First-principles data

1. tetragonal intermetallic SrAg9Zn2 (I4_1/amd), (112) surface plane: r2SCAN specific surface energy 0.95 J/m^2
2. zinc-blende beryllium telluride, Sn_Te center: the study of a defect (r2SCAN, against HSE06's band edges) defect formation energy at mid-gap under the most favorable growth conditions 2.58 eV
3. triclinic lanthanum manganese nitride La2MnN3 (P1): r2SCAN atomic volume 15.3 A^3/atom
4. monoclinic ReSb7As24Te48 (Cm): HSE06 calculated band gap 0.39 eV